wurtzite zinc oxide, substitutional gold impurity at the zinc site, net spin 0 μB at charge +1 and 1 μB at charge 0 / DD-r2SCAN / transition level above valence band (+1/0): 1.33 eV / transition level below conduction band (+1/0): 2.02 eV
4H-silicon carbide, nitrogen in an interstitial position paired with nitrogen in an interstitial position, in its lowest form at each charge / DFT-r2SCAN (remark: not checked against measurements) / transition level above valence band (0/-2): 2.29 eV / pressure coefficient of the transition level's height above the valence band (0/-2): 2 meV/GPa / pressure coefficient of the transition level's depth below the conduction band (0/-2): 0 meV/GPa
Os_Pt in free-standing monolayer 1T-PtS<sub>2</sub> / dielectric-dependent range-separated hybrid r2SCAN (remark: the defect holds the carrier little better than the perfect sheet does; such values missed their lab check) / transition level above valence band (-1/-2): 3.35 eV / transition level below conduction band (-1/-2): -0.19 eV / transition level relative to the vacuum level (-1/-2): -3.91 eV
cubic ordered In<sub>0.75</sub>Al<sub>0.25</sub>As in P-43m, No. 215, substitutional lithium impurity at the indium site, an ordered alloy / r2SCAN+rVV10 with HSE06 band edges (remark: spin-orbit coupling matters here, and is left out; may be too deep; only probably shallow) / transition level above valence band (0/-1): 0.04 eV / transition level below conduction band (0/-1): 0.99 eV
bixbyite indium(III) oxide, substitutional rhenium impurity at the indium site, on the In site with 6 O neighbours at a mean 2.19 Å, net spin 0 μB at charge +4 and 1 μB at charge +3 / DFT-HSE06 / transition level above valence band (+4/+3): 0.69 eV / transition level below conduction band (+4/+3): 1.92 eV
cubic gallium antimonide, gallium vacancy defect, net spin 2 μB at charge -1 and 1 μB at charge -2 / HISS (remark: the spin is unsure; this method missed its lab check) / transition level above valence band (-1/-2): 0.39 eV / transition level below conduction band (-1/-2): 0.69 eV
sinoite (disilicon dinitride oxide), substitutional cobalt impurity at the silicon site, net spin 5 μB at charge 0 and 4 μB at charge -1 / DD-r2SCAN / transition level above valence band (0/-1): 1.81 eV / transition level below conduction band (0/-1): 6.24 eV
cubic magnesium oxide in Fm-3m, No. 225, substitutional nickel impurity at the magnesium site, in its lowest form at each charge / DFT-r2SCAN (remark: not checked against measurements) / transition level above valence band (0/-1): 4.87 eV / pressure coefficient of the transition level's height above the valence band (0/-1): 28 meV/GPa / pressure coefficient of the transition level's depth below the conduction band (0/-1): 33 meV/GPa
cubic ordered Ga<sub>0.75</sub>Al<sub>0.25</sub>P in P-43m, No. 215, substitutional lithium impurity at the aluminum site, an ordered alloy / DD-RSH-CAM (remark: not converged with the cell's size; a charge may not be stable) / transition level above valence band (0/-1): 0.49 eV / transition level below conduction band (0/-1): 1.88 eV / transition level above valence band (-1/-2): 0.66 eV / transition level below conduction band (-1/-2): 1.72 eV
wurtzite GaN in P63mc, Ca on Ga's site next to Mn on Ga's site, net spin 4 μB at charge -1 and 5 μB at charge -2 / DFT-HSE06 (remark: the pair isn't bound at some charges) / transition level above valence band (-1/-2): 2.44 eV / transition level below conduction band (-1/-2): 0.77 eV
triclinic ordered GeSe<sub>0.75</sub>S<sub>0.25</sub> in P-1, No. 2, substitutional vanadium impurity at the germanium site, an ordered alloy, on the 2i site with 1 S + 2 Se neighbours at a mean 2.53 Å / r2SCAN+rVV10 with HSE06 band edges (remark: not converged with the cell's size; less sure for a partly filled d or f shell; a charge may not be stable; this method missed its lab check) / transition level above valence band (+1/0): 0.07 eV / transition level below conduction band (+1/0): 1.39 eV
InAl7N8 in Cm, Li on Al's site, an ordered alloy, on the 2a site with 4 N neighbours at a mean 1.91 Å / DD-RSH-CAM / transition level above valence band (+4/+3): 0.71 eV / transition level below conduction band (+4/+3): 4.50 eV / transition level above valence band (+3/+1): 0.74 eV / transition level below conduction band (+3/+1): 4.48 eV / transition level above valence band (+1/0): 0.81 eV / transition level below conduction band (+1/0): 4.40 eV